Calculations on NiTi2O2(PO4)2 (space group P21/c) (temperature: 300 K) with r2SCAN+U yield an a-axis lattice thermal conductivity of 6.3 W m-1 K-1, a κL,b of 5.8 W m-1 K-1 and a phonon thermal conductivity parallel to c of 5.4 W m-1 K-1. Calculations on CaAl2O(BO3)2 (space group R-3c) (temperature: 600 K) with r²SCAN yield an a-axis lattice thermal conductivity of 2.4 W m-1 K-1, a κL,b of 2.4 W m-1 K-1 and a phonon thermal conductivity parallel to c of 2.0 W m-1 K-1. With r²SCAN, we obtain for MgRh2IrO6 (space group R3) (at 600 K) an a-axis lattice thermal conductivity of 9.6 W m-1 K-1, a κL,b of 9.6 W m-1 K-1 and a phonon thermal conductivity parallel to c of 8.6 W m-1 K-1. With r²SCAN, we obtain for AgZn2AlSe4 (space group I-42m) (temperature: 300 K) a phonon thermal conductivity of 3.1 W m-1 K-1, a lattice thermal conductivity κl in the absence of isotopic disorder of 3.2 W m-1 K-1, a lattice thermal conductivity of a polycrystal with 100 nm grains of 1.8 W m-1 K-1, a phononic thermal diffusivity of 1.9 mm²/s, an isochoric heat capacity Cv of 1.64 MJ/(m³ K) and a heat-capacity-weighted anharmonic linewidth-to-frequency ratio in percent of 2.0. Calculations on double perovskite Nd2NiMnO6 (temperature: 600 K) with r2SCAN+U yield a phonon thermal conductivity of 3.1 W m-1 K-1, a lattice thermal conductivity κl in the absence of isotopic disorder of 3.1 W m-1 K-1, a lattice thermal conductivity of a polycrystal with 100 nm grains of 2.4 W m-1 K-1, a phononic thermal diffusivity of 0.92 mm²/s, an isochoric heat capacity Cv of 3.39 MJ/(m³ K) and a heat-capacity-weighted anharmonic linewidth-to-frequency ratio in percent of 4.4. Calculations on Sr2ZnS3 (space group Pnma) (temperature: 300 K) with r²SCAN yield an a-axis lattice thermal conductivity of 1.6 W m-1 K-1, a κL,b of 3.0 W m-1 K-1 and a phonon thermal conductivity parallel to c of 1.5 W m-1 K-1. With r2SCAN+rVV10, we obtain for Ca3TeSe2 (space group P-3m1) (temperature: 300 K) a phonon thermal conductivity of 7.3 W m-1 K-1, a lattice thermal conductivity κl in the absence of isotopic disorder of 7.7 W m-1 K-1, a lattice thermal conductivity of a polycrystal with 100 nm grains of 4.6 W m-1 K-1, a phononic thermal diffusivity of 5.1 mm²/s, an isochoric heat capacity Cv of 1.43 MJ/(m³ K) and a heat-capacity-weighted anharmonic linewidth-to-frequency ratio in percent of 0.99. With r²SCAN, we obtain for SnRuSbO6 (space group P42nm) (temperature: 300 K) a phonon thermal conductivity of 32 W m-1 K-1, a lattice thermal conductivity κl in the absence of isotopic disorder of 33 W m-1 K-1, a lattice thermal conductivity of a polycrystal with 100 nm grains of 16 W m-1 K-1, a phononic thermal diffusivity of 12 mm²/s, an isochoric heat capacity Cv of 2.64 MJ/(m³ K) and a heat-capacity-weighted anharmonic linewidth-to-frequency ratio in percent of 0.68. With r2SCAN+rVV10, we obtain for La2GeI2 (space group P-3m1) (at 300 K) a phonon thermal conductivity of 3.4 W m-1 K-1, a lattice thermal conductivity κl in the absence of isotopic disorder of 3.4 W m-1 K-1, a lattice thermal conductivity of a polycrystal with 100 nm grains of 2.3 W m-1 K-1, a phononic thermal diffusivity of 3.1 mm²/s, an isochoric heat capacity Cv of 1.08 MJ/(m³ K) and a heat-capacity-weighted anharmonic linewidth-to-frequency ratio in percent of 1.2. Calculations on Ti4SiN3 (space group P63/mmc) (temperature: 600 K) with r²SCAN (remark: metallic, and in good metals electrons carry most of the heat; by r2SCAN, their part is 20 W/(m K) at 300 K; the lattice part leaves out scattering by electrons, so may be too high) yield an a-axis lattice thermal conductivity of 7.4 W m-1 K-1, a κL,b of 7.4 W m-1 K-1 and a phonon thermal conductivity parallel to c of 6.2 W m-1 K-1. Calculations on lithium tetraborate (Li2B4O7) (space group I41cd) (temperature: 300 K) with r²SCAN yield a phonon thermal conductivity of 2.9 W m-1 K-1, a lattice thermal conductivity κl in the absence of isotopic disorder of 2.9 W m-1 K-1, a lattice thermal conductivity of a polycrystal with 100 nm grains of 2.3 W m-1 K-1, a phononic thermal diffusivity of 1.2 mm²/s, an isochoric heat capacity Cv of 2.45 MJ/(m³ K) and a heat-capacity-weighted anharmonic linewidth-to-frequency ratio in percent of 3.8. Calculations on Mg4V2O9 (space group P-3c1) (at 300 K) with r²SCAN yield a phonon thermal conductivity of 4.9 W m-1 K-1, a lattice thermal conductivity κl in the absence of isotopic disorder of 5.0 W m-1 K-1, a lattice thermal conductivity of a polycrystal with 100 nm grains of 3.8 W m-1 K-1, a phononic thermal diffusivity of 1.6 mm²/s, an isochoric heat capacity Cv of 3.04 MJ/(m³ K) and a heat-capacity-weighted anharmonic linewidth-to-frequency ratio in percent of 2.9. Calculations on Ba3Cr2S6 (space group R-3c) (at 300 K) with r²SCAN yield an a-axis lattice thermal conductivity of 1.8 W m-1 K-1, a κL,b of 1.8 W m-1 K-1 and a phonon thermal conductivity parallel to c of 2.9 W m-1 K-1. With r2SCAN+rVV10, we obtain for Ba6TeS5 (space group C2/m) (at 300 K) a phonon thermal conductivity of 3.1 W m-1 K-1, a lattice thermal conductivity κl in the absence of isotopic disorder of 3.1 W m-1 K-1, a lattice thermal conductivity of a polycrystal with 100 nm grains of 1.8 W m-1 K-1, a phononic thermal diffusivity of 2.7 mm²/s, an isochoric heat capacity Cv of 1.17 MJ/(m³ K) and a heat-capacity-weighted anharmonic linewidth-to-frequency ratio in percent of 2.9. Calculations on SrPdPt2O6 (space group Cmmm) (temperature: 600 K) with r²SCAN yield an a-axis lattice thermal conductivity of 16 W m-1 K-1, a κL,b of 14 W m-1 K-1 and a phonon thermal conductivity parallel to c of 22 W m-1 K-1. Calculations on Mg3IrO6 (space group R-3) (temperature: 600 K) with r²SCAN yield an a-axis lattice thermal conductivity of 3.0 W m-1 K-1, a κL,b of 3.0 W m-1 K-1 and a phonon thermal conductivity parallel to c of 2.7 W m-1 K-1. With r²SCAN, we obtain for LiNbO3-type zinc metatitanate (temperature: 300 K) a phonon thermal conductivity of 5.3 W m-1 K-1, a lattice thermal conductivity κl in the absence of isotopic disorder of 5.4 W m-1 K-1, a lattice thermal conductivity of a polycrystal with 100 nm grains of 3.7 W m-1 K-1, a phononic thermal diffusivity of 1.7 mm²/s, an isochoric heat capacity Cv of 3.12 MJ/(m³ K) and a heat-capacity-weighted anharmonic linewidth-to-frequency ratio in percent of 3.3. Calculations on nickel stannate (NiSnO3) (space group R-3) (temperature: 600 K) with r2SCAN+U yield an a-axis lattice thermal conductivity of 6.2 W m-1 K-1, a κL,b of 6.2 W m-1 K-1 and a phonon thermal conductivity parallel to c of 6.5 W m-1 K-1. Calculations on SrAlH5 (space group Pbcm) (temperature: 600 K) with r²SCAN yield an a-axis lattice thermal conductivity of 1.8 W m-1 K-1, a κL,b of 2.4 W m-1 K-1 and a phonon thermal conductivity parallel to c of 3.0 W m-1 K-1. Calculations on BiAlCrO6 (space group P42nm) (at 600 K) with r²SCAN yield a phonon thermal conductivity of 4.5 W m-1 K-1, a lattice thermal conductivity κl in the absence of isotopic disorder of 4.5 W m-1 K-1, a lattice thermal conductivity of a polycrystal with 100 nm grains of 3.5 W m-1 K-1, a phononic thermal diffusivity of 1.2 mm²/s, an isochoric heat capacity Cv of 3.59 MJ/(m³ K) and a heat-capacity-weighted anharmonic linewidth-to-frequency ratio in percent of 3.4. With r2SCAN+rVV10, we obtain for olivine-type Ca2SnS4 (temperature: 300 K) a phonon thermal conductivity of 3.6 W m-1 K-1, a lattice thermal conductivity κl in the absence of isotopic disorder of 3.6 W m-1 K-1, a lattice thermal conductivity of a polycrystal with 100 nm grains of 2.2 W m-1 K-1, a phononic thermal diffusivity of 2.5 mm²/s, an isochoric heat capacity Cv of 1.43 MJ/(m³ K) and a heat-capacity-weighted anharmonic linewidth-to-frequency ratio in percent of 1.6. Calculations on BaNd2ZnO5 (space group I4/mcm) (temperature: 600 K) with r²SCAN yield an a-axis lattice thermal conductivity of 1.8 W m-1 K-1, a κL,b of 1.8 W m-1 K-1 and a phonon thermal conductivity parallel to c of 1.9 W m-1 K-1. Calculations on K2SbB3O8 (space group P21/c) (temperature: 600 K) with r²SCAN yield an a-axis lattice thermal conductivity of 1.1 W m-1 K-1, a κL,b of 0.86 W m-1 K-1 and a phonon thermal conductivity parallel to c of 0.76 W m-1 K-1. Calculations on Pr2TiO5 (space group Pnma) (temperature: 300 K) with r²SCAN yield a phonon thermal conductivity of 4.7 W m-1 K-1, a lattice thermal conductivity κl in the absence of isotopic disorder of 4.7 W m-1 K-1, a lattice thermal conductivity of a polycrystal with 100 nm grains of 3.1 W m-1 K-1, a phononic thermal diffusivity of 2.2 mm²/s, an isochoric heat capacity Cv of 2.16 MJ/(m³ K) and a heat-capacity-weighted anharmonic linewidth-to-frequency ratio in percent of 2.8.